4H-silicon carbide, (0001) in-plane biaxial strain of +1.5% by GFN1-xTB (tight binding) → calculated min. direct gap 3.136 eV; vs lab value: unstrained SiC (3C, F-43m): smallest direct gap 6.0 eV (298 K)
cubic lead titanate [Pm-3m] by PBE → ΔEf -2.25 eV per atom; vs lab value: PbTiO3 (macedonite, P4mm): formation enthalpy -1198.7 kJ/mol (298.15 K)